Calculated properties

crystal; space group; case; theory; calculated E_gap [eV]
WAlS4; C2/m; -; HSE; 0.51
monoclinic Ca2ZrSnPN3; Pm; -; MS-PBEl; 0.00
orthorhombic Sn2Pb3Si3; Amm2; -; WC; 0.00
PbHfSiO5; C2/c; -0.75% biaxial strain in the (100) plane; GGA-PBEsol; 3.37
trigonal TiPt4S4Se6; P3m1; +6.75% shear strain between [1-100] and [0001]; SCAN+rVV10; 0.00
monoclinic Pb3SeSTe; C2/c; -; r²SCAN; 0.61
cubic ordered Sc0.25Al0.75N; P-43m; -; RS-DDH; 4.73
trigonal InYAl2N4; P3m1; +3% biaxial strain in the (0001) plane, other dimensions held; HSE; 2.22